Simulation summary

| Compound | Symmetry | Method | θD from elastic constants [K] |
|---|---|---|---|
| Li6TePo2 | Immm, #71 | optB88-vdW | 226.1 |